{"formula": "HF2⁻ attack in aqueous solution that breaks the Si–Si bond of SiH-Si at a (111)-type corner of a ten-atom silicon cage passivated with hydrogen", "case": "associative pathway, 3 additional explicit waters, etchant concentration 1 mol/L", "xc": "ωB97M-V/SMD//B3LYP-D4", "remark": "this method missed its lab check", "electronic energy of the reactant complex relative to the separated reactants [kJ/mol]": -24.7, "electronic energy of the first transition state relative to the separated reactants (Si-F forms and 2 H transfers) [kJ/mol]": 14.4, "electronic energy of the intermediate relative to the separated reactants (adduct) [kJ/mol]": 2.8, "electronic energy of the second transition state relative to the separated reactants (Si-Si breaks and H transfer) [kJ/mol]": 67.2, "electronic energy of the product complex relative to the separated reactants [kJ/mol]": -98.8}
{"formula": "amorphous In-Ga oxide (In:Ga = 1:2)", "case": "Ga atom (with a share of the trapped electrons; neighbours O at 1.87, 1.90 and 1.97 Å; nearest metal In at 2.75 Å; 1.62 Å from the defect) at an O vacancy (charge 0; the missing O was bonded to 2 In and 1 Ga; nearest metals Ga at 1.6 Å, In at 1.9 Å, In at 2.4 Å, Ga at 3.0 Å and Ga at 3.4 Å)", "xc": "r2SCAN", "remark": "not checked against measurements; a learned potential made the glass; with the core hole its sign may differ", "initial-state Ga 1s binding-energy shift (relative to its element's mean in the defect-free film) [eV]": 0.20, "initial-state Ga 1s binding-energy shift (relative to the same atom without the defect) [eV]": 0.27}
{"formula": "amorphous phase of In-Ga-Zn-O with 1:1:4 cation stoichiometry", "case": "12 Ga atoms, undefected host, quenched structure no. 4", "xc": "r2SCAN", "remark": "not checked against measurements; a learned potential made the glass", "standard deviation over atoms of the initial-state Ga 1s shift [eV]": 0.38, "lowest initial-state Ga 1s binding-energy shift (relative to their mean) [eV]": -0.56, "highest initial-state Ga 1s binding-energy shift (relative to their mean) [eV]": 0.77}
{"formula": "Ge–F bond cleavage in Ge(OH)3-F via acid hydrolysis with H3O⁺ in water", "case": "associative pathway, 3 additional explicit waters, etchant concentration 1 mol/L", "xc": "ωB97M-V/C-PCM//B3LYP-D4", "remark": "this method missed its lab check; probably too high, as the hydronium must stay beside the bond", "Gibbs energy barrier at 25 °C (largest rise from the reactants or any minimum reached first) [kJ/mol]": 72.1, "log10 of the Eyring rate per bond in s⁻¹ (25 °C, 1 mol/L of etchant)": 0.2}
{"formula": "wurtzite GaN", "sg": "P63mc", "case": "P migration by the vacancy mechanism, path: the lowest for long-range travel, on N's site, paired with a vacancy of N, charge +1", "xc": "HSE06", "remark": "a rival form or path lies close; not checked against measurements", "migration volume (positive if pressure raises the barrier) [Å³]": 2.8, "slope of the migration barrier with tensile biaxial strain in the (001) plane [meV/%]": -125, "slope of the migration barrier with tensile strain under uniaxial stress along [100] (minimum over orientations) [meV/%]": -103, "slope of the migration barrier with tensile strain under uniaxial stress along [100] (maximum over orientations) [meV/%]": 57}
{"formula": "Pca2₁ Hf0.5Zr0.5O2 with 18.8% Ga on cation sites, compensated by vacancies on 4.69% of O sites", "case": "fully relaxed, one Hf13Zr13Ga6O61 special quasirandom structure (SQS), single-domain, x_1 along the long axis and x_3 along P, with P referenced to fluorite", "xc": "r²SCAN+rVV10", "clamped-ion piezoelectric constant e33 [C/m²]": 0.47, "internal-strain part of the piezoelectric constant e33 [C/m²]": -1.89, "clamped-ion elastic constant C33 [GPa]": 414}
{"formula": "In-Ga-O in the amorphous phase (In:Ga at. ratio 3:1)", "case": "15 O atoms (those within 4 Å of the defect) at an O vacancy (charge 0; the missing O was bonded to 1 In and 2 Ga; nearest metals Ga at 2.0 Å, In at 2.0 Å, Ga at 2.7 Å, Ga at 3.2 Å and In at 3.5 Å)", "xc": "r2SCAN", "remark": "not checked against measurements; a learned potential made the glass", "mean initial-state O 1s binding-energy shift (relative to the same atoms without the defect) [eV]": 0.00}
{"formula": "isolated H⁰–Ge⁰ atom pair", "case": "lowest state found, repulsive part of V(R), classical collision of moving Ge with stationary H, lab-frame projectile energy", "xc": "scalar-relativistic r²SCAN", "remark": "not checked against measurements", "nuclear stopping cross section (at 7305 eV) [eV Å²]": 166, "nuclear stopping cross section (at 21916 eV) [eV Å²]": 218, "nuclear stopping cross section (at 73054 eV) [eV Å²]": 261, "nuclear stopping cross section (at 219161 eV) [eV Å²]": 245}
{"formula": "aqueous cleavage of the B-O bond of B(OH)2-OSi(OH)3 (a cluster model of borosilicate glass) by OH⁻ with N(CH3)4⁺", "case": "extra explicit H2O: 3, etchant: 1 mol/L, preassociated, mechanism: associative", "xc": "ωB97M-V/C-PCM//B3LYP-D4", "remark": "this method missed its lab check; the change with temperature is unreliable", "log10 of the Eyring rate per bond in s⁻¹ (80 °C, 1 mol/L of preassociated etchant)": 6.0}
{"formula": "gas-phase reaction CH3CCCCH → CH2CCCCH + H", "xc": "r²SCAN-D4//PBE0-D3(BJ)", "reaction enthalpy at 298 K [kJ/mol]": 332.4}
{"formula": "MoF(OH)4(H2O)⁻ (aq)", "case": "octahedral, S = 1", "xc": "B3LYP-D4/C-PCM with 12 explicit outer waters", "mean bond length from Mo to F [Å]": 2.059, "mean bond length from Mo to hydroxide [Å]": 1.991, "mean bond length from Mo to water [Å]": 2.280, "number of hydrogen bonds donated to the outer waters": 5, "number of hydrogen bonds accepted from the outer waters": 7}
{"formula": "As-site-doped InAs (F-43m) with 6.6×10²⁰ C atoms per cm³ (3.7% of that sublattice)", "case": "ordered neutral dopants, r2SCAN+rVV10 lattice parameters of the pristine host, spin-orbit coupling neglected", "xc": "TASK on r²SCAN geometries", "remark": "not checked against measurements", "Fermi level below the valence band edge (undoped host with as many holes in rigid bands) [eV]": 0.210, "density of states at the Fermi level (undoped host with as many holes in rigid bands) [per eV per cm³]": 4.9e+21}
{"formula": "(0001) surface of β-Si3N4 with 6.0 OH and 6.0 NH groups per square nanometre", "case": "reaction O-[C3H9Si]* + Ru(EtCp)2 → O-Ru(EtCp)* + [C3H9Si]EtCp (Ru(EtCp)2 = bis(ethylcyclopentadienyl)ruthenium) at a full inhibitor layer of (dimethylamino)trimethylsilane (bound by SiMe3(NMe2) + H* → SiC3H9* + C2H7N; 2.0 per nm²), less one molecule per cell,, 1.50 nm² of surface per supercell", "xc": "HSE06-D3(BJ)//r²SCAN+rVV10", "remark": "not checked against measurements; from a constrained structure, not a true saddle; the slab has a lower form", "transition-state energy (relative to the separated reactants) [eV]": 4.82, "activation barrier (from the adsorbed state) [eV]": 5.99}
{"formula": "tetragonal NbAs", "sg": "I41md, #109", "case": "freestanding 0.45-nm-thick (112)-oriented thin film, thickness: 4 atomic layers, surfaces: nonequivalent, top termination: Nb", "xc": "PBEsol on rescaled r²SCAN geometries", "remark": "not checked against measurements", "excess energy over the bulk crystal (0 K) [eV/atom]": 0.806, "excess energy per nominal surface area (0 K) [J/m²]": 1.68}
{"formula": "the gas-phase dissociative ionization e⁻ + CF3OH → CF2OH⁺ + F + 2 e⁻", "case": "parent molecule: trifluoromethanol", "xc": "r²SCAN-D4//ωB97X-D3(BJ)", "thermochemical threshold energy at 0 K [eV]": 13.17}
{"formula": "gaseous Zr(CH2SiMe3)(NMe2)3", "xc": "PBE0-D3(BJ)", "Zr-C distance (centre to ligand) [Å]": 2.268, "Zr-N distance (centre to ligand) [Å]": 2.033, "intrinsic atomic orbital charge on the central Zr [e]": 1.37, "Bader charge on the central Zr [e]": 2.33}